DFT results

ZnIn2O4 (Pnma), at 4.5 GPa / PBEsol / longest O–neighbour distance in the first coordination sphere 2.228 Å / ΔV/V -3.895 %
TlVCSn (P3m1) / PBE / DOS near E_F (about ±0.2 eV) 0.625 states/eV per atom / avg. Fermi velocity v_F 2.477 10⁵ m/s